formula	symmetry	theory	K/μ	longitudinal acoustic velocity [km/s]	transverse sound velocity [km/s]	average speed of sound [km/s]	Debye temperature θ_D [K]	minimal lattice thermal conductivity (k_min) [W/m-K]
C₁₆H₁₈Cs₂N₄O₁₂V₂	P-1	r²SCAN+rVV10	2.30	3.57	1.87	2.10	282	0.83
Ba₂Sc₂O₅	C2/c	DFT (r2SCAN)	2.40	4.69	2.43	2.72	311	0.78